formula, case, functional, remark, result
acid dissociation [Cd(C2O4)(H2O)4] ⇌ [Cd(C2O4)(OH)(H2O)3]⁻ + H⁺ in water, "ligand, in any protonation state: oxalate", ωB97M-V/SMD//B3LYP-D4 with 12 explicit outer waters, this method missed its lab check; the method's mean absolute error on like measurements is 1.6 log units, acid dissociation constant (pKa) at 25 °C 10.2; standard reaction Gibbs energy at 25 °C 58.5 kJ mol⁻¹
reaction [TiO(C4H6O6)(H2O)4]²⁺ ⇌ [Ti(C4H5O6)(OH)2(H2O)2]⁺ + H2O + H⁺ in aqueous solution, "ligand, in any protonation state: L-tartrate", PBE0-D3(BJ)/SMD//B3LYP-D4 with no outer waters and a literature proton hydration energy, the same calculation in ωB97M-V/SMD missed its lab check; the method's mean absolute error on like measurements is 4.1 log units, acid dissociation constant (pKa) at 25 °C -6.3
[Au(C2H3N3)(H2O)]⁺(aq) = [Au(C2H3N3)(OH)](aq) + H⁺(aq), "ligand, in any protonation state: 1,2,4-triazole", ωB97M-V/SMD//B3LYP-D4 with 12 explicit outer waters plus a DLPNO-CCSD(T) correction found without them, the same calculation in ωB97M-V/SMD missed its lab check; the method's mean absolute error on like measurements is 1.9 log units, acid dissociation constant (pKa) at 25 °C 3.8
acid dissociation [TaO(C6H4O2)(OH)2(H2O)]⁻ ⇌ [TaO(C6H4O2)(OH)3]²⁻ + H⁺ in aqueous solution, "ligand, in any protonation state: catecholate", r²SCAN-D4/SMD//B3LYP-D4 with 12 explicit outer waters, the same calculation in ωB97M-V/SMD missed its lab check; the method's mean absolute error on like measurements is 2.6 log units, acid dissociation constant (pKa) at 25 °C 6.0
aqueous-phase conversion of [TaO(C2H4NO2)(OH)3]⁻ to [TaO(C2H4NO2)(OH)4]²⁻ that consumes H2O and liberates H⁺, "ligand, in any protonation state: glycinate", ωB97M-V/SMD//B3LYP-D4 with no outer waters and a literature proton hydration energy, this method missed its lab check; the method's mean absolute error on like measurements is 4.1 log units, acid dissociation constant (pKa) at 25 °C 15.2; standard reaction Gibbs energy at 25 °C 87.0 kJ mol⁻¹
acid dissociation [Hg(C2H8N2)(H2O)4]²⁺ ⇌ [Hg(C2H8N2)(OH)]⁺ + 3 H2O + H⁺ in water, "ligand, in any protonation state: ethylenediamine", PBE0-D3(BJ)/SMD//B3LYP-D4 with 12 explicit outer waters, the same calculation in ωB97M-V/SMD missed its lab check; the method's mean absolute error on like measurements is 2.2 log units, acid dissociation constant (pKa) at 25 °C 1.1
[Mg(C6H5O2)(H2O)4]⁺(aq) = [Mg(C6H4O2)(H2O)4](aq) + H⁺(aq), "ligand, in any protonation state: catecholate", ωB97M-V/SMD//B3LYP-D4 with 12 explicit outer waters, this method missed its lab check; the method's mean absolute error on like measurements is 1.6 log units, acid dissociation constant (pKa) at 25 °C 7.1; standard reaction Gibbs energy at 25 °C 40.6 kJ mol⁻¹
acid dissociation [Au(C2O4)(H2O)]⁻ ⇌ [Au(C2O4)(OH)]²⁻ + H⁺ in aqueous solution, "ligand, in any protonation state: oxalate", PBE0-D3(BJ)/SMD//B3LYP-D4 with no outer waters and a literature proton hydration energy, the same calculation in ωB97M-V/SMD missed its lab check; the method's mean absolute error on like measurements is 4.1 log units, acid dissociation constant (pKa) at 25 °C 6.2
reaction [Ce(H3SiO4)2(H2O)6]⁺ ⇌ [Ce(H3SiO4)2(OH)(H2O)4] + H2O + H⁺ in aqueous solution, "ligand, in any protonation state: silicate", r²SCAN-D4/SMD//B3LYP-D4 with 12 explicit outer waters, "the same calculation in ωB97M-V/SMD missed its lab check; the method's mean absolute error on like measurements is 2.6 log units; Ce's f orbital was held fixed, which can move it by several kJ/mol", acid dissociation constant (pKa) at 25 °C 8.4
[VOF(H2O)4]⁺(aq) = [VOF(OH)(H2O)3](aq) + H⁺(aq), -, PBE0-D3(BJ)/SMD//B3LYP-D4 with 12 explicit outer waters, the same calculation in ωB97M-V/SMD missed its lab check; the method's mean absolute error on like measurements is 2.2 log units; a structure keeps a stray imaginary mode, acid dissociation constant (pKa) at 25 °C 5.1
acid dissociation [Zr(C2H4NO2)2(OH)2(H2O)] ⇌ [Zr(C2H4NO2)2(OH)3]⁻ + H⁺ in water, "ligand, in any protonation state: glycinate", ωB97M-V/SMD//B3LYP-D4 with no outer waters and a literature proton hydration energy, this method missed its lab check; the method's mean absolute error on like measurements is 4.1 log units, acid dissociation constant (pKa) at 25 °C 4.6; standard reaction Gibbs energy at 25 °C 26.5 kJ mol⁻¹
[Bi(C2H8N2)(H2O)5]3+ = [Bi(C2H8N2)(OH)(H2O)4]2+ + H+ (aqueous), "ligand, in any protonation state: ethylenediamine", ωB97M-V/SMD//B3LYP-D4 with no outer waters and a literature proton hydration energy, this method missed its lab check; the method's mean absolute error on like measurements is 4.1 log units, acid dissociation constant (pKa) at 25 °C -2.2; standard reaction Gibbs energy at 25 °C -12.5 kJ mol⁻¹
acid dissociation [As(H3SiO4)(OH)2] ⇌ [As(H2SiO4)(OH)2]⁻ + H⁺ in water, "ligand, in any protonation state: silicate", PBE0-D3(BJ)/SMD//B3LYP-D4 with no outer waters and a literature proton hydration energy, the same calculation in ωB97M-V/SMD missed its lab check; the method's mean absolute error on like measurements is 4.1 log units, acid dissociation constant (pKa) at 25 °C 12.6